With r²SCAN, we obtain for PdPtSi2 (No. 26) a shear modulus of 74 GPa and a Young's modulus of 193 GPa.
Calculations on CsGa(SeO4)2 (P-3) with r2SCAN+rVV10 yield a shear modulus of 24 GPa and a Young's modulus of 57 GPa.
Calculations on Li2PoO4 (No. 91) with r²SCAN yield a shear modulus of 38 GPa and a Young's modulus of 96 GPa.
Calculations on LiCuO2 (No. 115) with r2SCAN+U yield a shear modulus of 45 GPa and a Young's modulus of 112 GPa.
With r²SCAN, we obtain for BaCaMgWO6 (P1) a shear modulus of 77.7 GPa and a Young's modulus of 197 GPa.
With r²SCAN, we obtain for CuZn2AlTe4 (No. 121) a shear modulus of 26 GPa and a Young's modulus of 68 GPa.
Calculations on HgCdP4 (Pc) with r2SCAN+rVV10 yield a shear modulus of 29 GPa and a Young's modulus of 75 GPa.
With r2SCAN+rVV10, we obtain for aluminium monoselenide (No. 194) a shear modulus of 18 GPa and a Young's modulus of 46 GPa.